1. hexagonal Al2Fe3Ge (P63/mmc, No. 194): r2SCAN largest sphere-integrated spin magnetic moment 2.31 μ_B, ΔE (lowest non-altermagnetic order minus lowest altermagnetic order) -291 meV per magnetic atom
2. orthorhombic La12MgNi5 (Immm, No. 71): r2SCAN Fermi-level density of states 0.91 per eV per atom
3. orthorhombic Bi2In3S7 (Cmc21, No. 36): r²SCAN+rVV10 closest In–S contact distance 2.50 Å, closest Bi–S contact distance 2.72 Å
4. monoclinic C14H24Si2 (C2/m, No. 12): HSE06 calculated smallest direct gap 5.68 eV, bandgap calculated with spin–orbit coupling (SOC) 5.63 eV
5. orthorhombic LaNiO3 (Pnma, No. 62): r²SCAN+U per-atom electron population of the occupied La(5d) states 1.1, occupied La 5d band center relative to the Fermi level -3.21 eV, per-atom electron population of the occupied La(4f) states 0.2, occupied La 4f band center relative to the Fermi level -2.32 eV, per-atom electron population of the occupied Ni(3d) states 8.0, occupied Ni 3d band center relative to the Fermi level -3.81 eV
6. SrAgSnTe3 (P21/m): r²SCAN+rVV10 EFG V_zz (Ag) 2.21 ×10²¹ V/m², asymmetry parameter η of the Ag EFG tensor 0.54, EFG V_zz (Sr) 1.81 ×10²¹ V/m², asymmetry parameter η of the Sr EFG tensor 0.08, magnitude of the Sr quadrupole coupling constant 13.3 MHz, max. NQR freq. (Sr) 2.22 MHz
7. orthorhombic Gd2Ge5Ru3 (Ibam, No. 72): r2SCAN B_0 147 GPa
8. CaPtGe2 (Cmcm): r2SCAN lightness (L*) 69, CIE 1976 a* coordinate 1, CIE b* -2, CIELAB chroma C* 2
9. orthorhombic B2Fe (Pmmn, No. 59): r2SCAN wavelength at the reflectance minimum 510 nm, reflectivity at the dip wavelength 39 %
10. trigonal AtKMgNiO6 (P312, No. 149): r²SCAN+U EFG V_zz (At) 7.95 ×10²¹ V/m², asymmetry parameter η of the At EFG tensor 0.00, EFG V_zz (O) 13.4 ×10²¹ V/m², asymmetry parameter η of the O EFG tensor 0.30, magnitude of the O quadrupole coupling constant 8.31 MHz, max. NQR freq. (O) 2.45 MHz
11. orthorhombic CuGaTiZn (Pmmm, No. 47): r2SCAN unscreened plasma energy of the conduction electrons 3.53 eV, lowest of the three principal unscreened plasma energies 3.36 eV, energy of the lowest plasmon mode 14.78 eV, total solar absorptance of an opaque surface 46 %, VLT (10 nm film) 36 %, width of the energy range where the principal components of Re ε differ in sign 0.00 eV
12. tetragonal BaCuPSn (P4/nmm, No. 129): r²SCAN+rVV10 ΔE_f -0.61 eV per atom